The (0001) facet of In6WO12 (space group R-3, #148) (outermost layer 3 O, subsurface 3 O and 3 In) was studied in DFT-r2SCAN, where its outer atoms move out from slab middle (O) equals -0.01 Å.

The (100) surface of KAgSe (space group P4/nmm) (ending in KAgSe over KAgSe) was studied in r2SCAN+rVV10, where its outer atoms move out from slab middle (K) equals 0.13 Å, its outer atoms move out from slab middle (Ag) equals -0.39 Å and its outer atoms move out from slab middle (Se) equals 0.03 Å.

The (11-1) facet of CuZn3O(PO4)2 (space group C2/m, #12) (outermost layer O, subsurface O (out of ZnO), Zn (out of ZnO) and P) was studied in DFT-r2SCAN, where its outer atoms move out from slab middle (O) equals 0.02 Å.

The (130) facet of SnO (space group Pmn21, #31) (outermost layer SnO, subsurface SnO) was studied in r2SCAN+rVV10, where its outer atoms move out from slab middle (O) equals -0.18 Å and its outer atoms move out from slab middle (Sn) equals 1.09 Å.

Within DFT-r2SCAN, the (010) surface of Ga3BN4 (space group Cm) (ending in Ga3BN4 over Ga3BN4) is found to have an outer atoms move out from slab middle (B) of -0.50 Å.

The (10-11) facet of Sn4P3 (space group R-3m, #166) (outermost layer P, subsurface Sn, Sn, P and Sn) was studied in DFT-r2SCAN, where its outer atoms move out from slab middle (P) equals -0.05 Å.

Within DFT-r2SCAN, the (100) facet of NaCl-type TmN (outermost layer TmN, subsurface TmN) is found to have an outer atoms move out from slab middle (Tm) of -0.06 Å and an outer atoms move out from slab middle (N) of -0.10 Å.

The (10-11) facet of hexagonal Sc3In (space group P63/mmc, #194) (outermost layer 2 Sc, subsurface ScIn) was studied in DFT-r2SCAN, where its outer atoms move out from slab middle (Sc) equals -0.13 Å.

Within DFT-r2SCAN, the (100) facet of LaAu2GaSn (space group P4/nmm, #129) (outermost layer LaAu2GaSn, subsurface LaAu2GaSn) is found to have an outer atoms move out from slab middle (La) of -0.19 Å, an outer atoms move out from slab middle (Ga) of 0.11 Å and an outer atoms move out from slab middle (Sn) of 0.40 Å.

The (01-12) facet of NASICON Ti2(PO4)3 (outermost layer O, subsurface PO2) was studied in DFT-r2SCAN, where its outer atoms move out from slab middle (O) equals -0.06 Å.

Within DFT-r2SCAN, the (100) surface of orthorhombic Ba2SiO4 (space group Pnma) (ending in Ba over 3 O, Si and BaO) is found to have an outer atoms move out from slab middle (Ba) of 0.08 Å.

Within r2SCAN+rVV10, the (130) facet of HfS3 (space group Cmcm, #63) (outermost layer S, subsurface S (out of HfS), Hf (out of HfS), S and S) is found to have an outer atoms move out from slab middle (S) of -0.11 Å.

Within DFT-r2SCAN, the (100) facet of CrRu6Al5 (space group Cmmm, #65) (outermost layer CrRu6Al5, subsurface CrRu6Al5) is found to have an outer atoms move out from slab middle (Cr) of -0.18 Å and an outer atoms move out from slab middle (Ru) of -0.03 Å.

The (001) facet of orthorhombic Y2TiO5 (space group Pnma, #62) (outermost layer YO, subsurface O) was studied in DFT-r2SCAN, where its outer atoms move out from slab middle (Y) equals -0.14 Å and its outer atoms move out from slab middle (O) equals 0.04 Å.

Within DFT-r2SCAN, the (100) facet of SrIrPdGaSn (space group P4/nmm, #129) (outermost layer SrIrPdGaSn, subsurface SrIrPdGaSn) is found to have an outer atoms move out from slab middle (Sr) of -0.09 Å, an outer atoms move out from slab middle (Ir) of -0.31 Å, an outer atoms move out from slab middle (Pd) of -0.30 Å, an outer atoms move out from slab middle (Ga) of 0.24 Å and an outer atoms move out from slab middle (Sn) of 0.21 Å.

Within DFT-r2SCAN, the (011) facet of CuRhSiS4 (space group Imma, #74) (outermost layer half a layer of Rh, subsurface Cu) is found to have an outer atoms move out from slab middle (Rh) of -0.16 Å.

The (110) surface of TaV2O6 (space group P42/mnm) (ending in 3 O over Ta2V4O6) was studied in DFT-r2SCAN, where its outer atoms move out from slab middle (O) equals -0.06 Å.

Within DFT-r2SCAN, the (100) facet of AuGa (space group Pnma, #62) (outermost layer Ga, subsurface 2 Au) is found to have an outer atoms move out from slab middle (Ga) of -0.13 Å.

The (010) surface of Al2Se3 (space group Cc) (ending in AlSe3 over Al) was studied in DFT-r2SCAN, where its outer atoms move out from slab middle (Al) equals -1.31 Å.

Within DFT-r2SCAN, the (001) surface of SrRu2Ge2 (space group I4/mmm) (ending in half a plane of Sr over Ge) is found to have an outer atoms move out from slab middle (Sr) of -0.27 Å.

The (001) facet of CuWO4 (space group P-1, #2) (outermost layer O, subsurface Cu) was studied in DFT-r2SCAN, where its outer atoms move out from slab middle (O) equals -0.08 Å.

Within DFT-r2SCAN, the (110) surface of Li2AgPb (space group F-43m) (ending in Li2AgPb over Li2AgPb) is found to have an outer atoms move out from slab middle (Li) of -0.10 Å, an outer atoms move out from slab middle (Ag) of -0.33 Å and an outer atoms move out from slab middle (Pb) of 0.29 Å.

The (10-11) facet of C40 NbSi2 (outermost layer half a layer of Si, subsurface Si) was studied in DFT-r2SCAN, where its outer atoms move out from slab middle (Si) equals -0.22 Å.

The (010) surface of Cs2In2(Te4O10)(TeO3)2 (space group P-1) (ending in Te over O) was studied in DFT-r2SCAN, where its outer atoms move out from slab middle (Te) equals -0.06 Å.